DFT results

According to r²SCAN on r²SCAN+rVV10 geometries, a surface W atom (bonded to 10 W, and to F of the adsorbate; 0.1 Å above the adsorbate-free surface's top heavy atom; one of 4 alike) beside reacted SiF4 (split into F3Si (on W) and F (on W)) on bare W(110) (coverage 0.88 per nm²) (remark: other products may be lower) has a Bader charge of W (ground state) of 0.19 e, a Bader charge of W (with the core hole, counting its charge) of -0.39 e and a range of the initial-state W 4f7/2 shifts over the like atoms (highest less lowest) of 0.12 eV.